r2SCAN gives HfMoO16Zr6 (No. 23) (remark: doubtful: the run may have ended in a false, metastable or unconverged electronic or spin state) a ΔH_mix relative to HfZr3O8 (C222) and MoZr3O8 (C222) of 3.078 meV/atom.